## ordered MgSe0.5Te0.5 [R3m], (11-20) face, 19.7 Å thick layer
LDA results
CBM depth below vacuum: 3.94 eV

## ordered Zr0.75Ti0.25O2 [Fmm2], Y(Zr) (4-fold site), site fraction 1/6
LAK results
remark: doubtful: it includes the strain energy of another functional's geometry
substitution energy E_sub: 2.40 eV

## GaPd2La [R-3m]
PET-OMat-S (machine-learned potential) results
V/N: 21.0 Å3/atom

## LaYBi2 [R-3m], (11-20) surface, 6.8 Å film
TM results
remark: doubtful: it includes the strain energy of another functional's geometry
surface energy γ: 1.10 J/m²